ScF₃ in its bulk form (space group Pm-3m), etch reaction ScF3(s) + 2 Hacnac(g) → ScF(acnac)2(g) + 2 HF(g) (acnac = 4-iminopent-2-en-2-olate) | rev-vdW-DF2//r2SCAN+rVV10 (remark: only r2SCAN+rVV10 has a lab check's verdict) | ΔE_overall per atom removed 2.79 eV
CoCl₂(101̄4) plus one CoCl₂ unit, reaction Co* + 2 Cl* + THF(g) → CoCl2(THF)(g) at the added Co atom (originally bonded to 4 Cl), in-plane supercell area: 1.49 nm2 | RPBE//r2SCAN+rVV10 (remark: not checked against measurements; its electronic state is in doubt) | ΔE_overall per atom removed -0.20 eV
fluorinated (1̄11) facet of m-HfO₂ carrying 18.3 F per square nanometre, reaction Hf* + 4 F* + 2 SiCl4(g) → Hf vacancy + HfF2Cl2(g) + 2 SiFCl3(g) at a top Hf atom (originally bonded to 6 F; already out on the surface, 6.3 Å from its lattice site), reconstructed surface, 1.31 nm² cell | HSE06-D3(BJ)//r2SCAN+rVV10 (remark: r2SCAN+rVV10 missed its lab check on which materials etch; the surface has many rebuilt forms, and lower ones may exist; the surface is metastable, as it has a lower form) | ΔE_overall per atom removed 1.84 eV
bare α-Al2O3(0001), reaction Al* + 3 HCl(g) + DME(g) → Al vacancy holding 3 H + AlCl3(DME)(g) (DME = 1,2-dimethoxyethane) at a top Al atom (originally bonded to 3 O), 1.37 nm² cell | rev-vdW-DF2//r2SCAN+rVV10 (remark: not checked against measurements) | ΔE_overall per atom removed -2.51 eV
bulk PbF2 (space group Fm-3m), etch reaction PbF2(s) + H2(g) → PbHF(g) + HF(g) | HSE06-D3(BJ)//r2SCAN+rVV10 (remark: only r2SCAN+rVV10 has a lab check's verdict) | ΔE_overall per atom removed 3.51 eV
ZnF₂ in its bulk form (space group P42/mnm), etch reaction ZnF2(s) + Htfac(g) → ZnF(tfac)(g) + HF(g) (tfac = trifluoroacetylacetonate) | r2SCAN+rVV10 | ΔE_overall per atom removed 2.36 eV
CdF2(111), reaction Cd* + 2 F* + 2 Sn(acac)2(g) → Cd vacancy + Cd(acac)2(g) + 2 SnF(acac)(g) at a top Cd atom (originally bonded to 7 F), 1.50 nm² cell | rev-vdW-DF2//r2SCAN+rVV10 (remark: r2SCAN+rVV10 missed its lab check on which materials etch) | ΔE_overall per atom removed 2.72 eV
bare bixbyite Y2O3(111), reaction Y* + 3 HCl(g) + 2 NH3(g) → Y vacancy holding 3 H + YCl3(NH3)2(g) at a top Y atom (originally bonded to 5 O), 1.94 nm² cell | rev-vdW-DF2//r2SCAN+rVV10 (remark: not checked against measurements) | ΔE_overall per atom removed -2.68 eV